We ran r2SCAN+rVV10 on Br9 Ca1 Cs3 Sr2 (P-3m1) and found that its mean Bader basin volume (Cs) is 44.3 Å³, its mean Bader basin volume (Sr) is 18.3 Å³, its mean Bader basin volume (Ca) is 13.2 Å³ and its mean Bader basin volume (Br) is 44.8 Å³.